Calculated properties

1. amorphous SiO2 with 1.4 free OH per nm², etch step (*O)2SiF2 + HF(g) + NH3(g) → (*O)SiF3 + *OH + NH3(g) (HF breaking the Si-O back bond, with NH3 as the proton's relay; once the site has reacted with 1 HF), at the Si that starts bonded to F at 1.58, F at 1.58, O at 1.59 and O at 1.61 Å, whose 1.59 Å bond breaks, 1.45 nm² cell: RPBE//r2SCAN+rVV10 (remark: not checked against measurements; one patch of a glass that a learned potential made; one site of one small amorphous model; the surface is metastable, as it has a lower form) combined adsorption energy E_ads of both molecules in the pre-reaction complex (negative if favourable) -0.81 eV